First-principles data

HLE17 gives BaSrCa2Se8 in P422 (on the lattice of BaSrCa2Te8) a mean electron mass of 0.56 electron masses.

PBEsol gives Pb₃CdS₂Se₂ in R-3m a theoretical smallest direct gap of 0.498 eV.

HSE06 gives FeMgIn₃ in Pm-3m (remark: not the ground state; doubtful) a density of states within about 0.2 eV of the Fermi level of 0.389 states/eV per atom.

DD-RSH-CAM predicts that C₅H₈NO₃PS in P2₁/c has a theoretical band gap of 5.80 eV.